Computed values

With DFT-PBE, we obtain for MgPdZn2 [Fm-3m] a volume of 15.3 Å³ per atom. Calculations on MgZnTe2 [P-4m2] with DFT-PBEsol (remark: without LO-TO splitting) yield a top zone-centre optical mode of 275 1/cm. Calculations on GeBiSb3Te7 [P3m1] ((0001)-plane biaxial strain: -1.5%) with rev-vdW-DF2 (remark: doubtful: the gap is so narrow that the bands may be inverted) yield a me* of 0.10 m₀. With PBE+D3(BJ), we obtain for titanium tetrachloride [P2/c] a crystal density of 2.540 g/cm3, a mean nearest-neighbour distance of 2.256 Å, a lattice parameter along the a axis of 6.107 Å, a length of lattice vector b of 7.216 Å, a cell length c of 5.911 Å and an angle β between the conventional lattice vectors a and c of 107.8 degrees. In experiments on TiCl4 (P21/c), the density is 2.06 g/cm³ (solid, below melting point). Calculations on TiNbO4 [Cmmm] with PW91 yield an electronic density of states near the Fermi level (within about 0.2 eV) of 0.582 states/eV per atom. With DFT-PBEsol, we obtain for Na2LiNi3O6 [P-1] ((010)-plane biaxial strain: -3%) a longest Na–neighbour distance in the first coordination sphere of 2.320 Å and a (010) out-of-plane strain of 2.664 %. With DFT-r2SCAN, we obtain for Mg5Zn2O7 [C2/m] (+3% uniaxial deformation along [010]) (remark: without LO-TO splitting) a top zone-centre optical mode of 599 1/cm. With DFT-PBEsol, we obtain for ScGa2AlN4 [Cmmm] (remark: without LO-TO splitting) a top zone-centre optical mode of 681 1/cm. With DFT-r2SCAN, we obtain for Li3MnNi2O6 [C2/m] a maximum atom-resolved spin moment of 2.920 μ_B. Calculations on HfZr3O8 [Amm2] (-1.5% biaxial strain in the (001) plane) with PET-OMat-S+D3(BJ) (machine-learned potential) yield a strain energy per atom of 9.038 meV per atom and a mean biaxial stress (tension positive) of -8.766 GPa. Calculations on Ga [I-43d] with DFT (LDA) yield an electronic density of states near the Fermi level (within about 0.2 eV) of 0.432 states/eV per atom. With DFT-PBE, we obtain for indium oxide [Pbca] ((001)-plane biaxial strain: +1.5%) a longest O–neighbour distance in the first coordination sphere of 2.333 Å and a (001) out-of-plane strain of -1.471 %.